DFT results

| Crystal | Theory | Remark | Result |
|---|---|---|---|
| gas-phase oxidative addition Ir(MeCp) + CH3OH → IrH(CH3O)(MeCp) | transition-state theory with Eckart tunneling on PW6B95-D3(BJ)//ωB97X-D3(BJ) | the same calculation in ωB97M-V missed its lab check on rates; needs a change of spin, so may be far slower; overstated, as the saddle lies below the reactants; may be far slower at low pressure; strong spin-orbit coupling is left out | singlet-channel log₁₀[k_∞(100 °C)/(cm³ molecule⁻¹ s⁻¹)] -9.4; singlet-channel log₁₀[k_∞(200 °C)/(cm³ molecule⁻¹ s⁻¹)] -9.4; singlet-channel log₁₀[k_∞(300 °C)/(cm³ molecule⁻¹ s⁻¹)] -9.7; singlet-channel log₁₀[k_∞(400 °C)/(cm³ molecule⁻¹ s⁻¹)] -10.3 |
| homogeneous gas-phase silylation step IrCl3 + SiH4 → Ir(SiH3)Cl2 + HCl | transition-state theory with Eckart tunneling on ωB97M-V//ωB97X-D3(BJ) | not checked against measurements; in ωB97M-V at 300 °C it's limited by collisions, so only an upper bound; overstated, as the saddle lies below the reactants; strong spin-orbit coupling is left out | log10 k at 100 °C (high-pressure limit, k in cm³ molecule⁻¹ s⁻¹) -9.4; log10 k at 200 °C (high-pressure limit, k in cm³ molecule⁻¹ s⁻¹) -9.4; log10 k at 300 °C (high-pressure limit, k in cm³ molecule⁻¹ s⁻¹) -9.5; log10 k at 400 °C (high-pressure limit, k in cm³ molecule⁻¹ s⁻¹) -9.7 |
| gas-phase oxidative addition Ru(C2H5)Cp(CO) + H2O → RuH(C2H5)Cp(OH)(CO) | transition-state theory with Eckart tunneling on r2SCAN-D4//ωB97X-D3(BJ) | the same calculation in ωB97M-V missed its lab check on rates; may be far slower at low pressure | log10 k at 100 °C (high-pressure limit, k in cm³ molecule⁻¹ s⁻¹) -23.9; log10 k at 200 °C (high-pressure limit, k in cm³ molecule⁻¹ s⁻¹) -21.7; log10 k at 300 °C (high-pressure limit, k in cm³ molecule⁻¹ s⁻¹) -20.2; log10 k at 400 °C (high-pressure limit, k in cm³ molecule⁻¹ s⁻¹) -19.1 |
| the gas-phase ligand exchange Si(CH3)3(N(CH3)2) + BH3 → SiH(CH3)3 + BH2N(CH3)2 | transition-state theory with Eckart tunneling on CCSD(T)//ωB97X-D3(BJ) | not checked against measurements; overstated, as the saddle lies below the reactants | log10 k at 100 °C (high-pressure limit, k in cm³ molecule⁻¹ s⁻¹) -11.6; log10 k at 200 °C (high-pressure limit, k in cm³ molecule⁻¹ s⁻¹) -12.2; log10 k at 300 °C (high-pressure limit, k in cm³ molecule⁻¹ s⁻¹) -12.6; log10 k at 400 °C (high-pressure limit, k in cm³ molecule⁻¹ s⁻¹) -12.9 |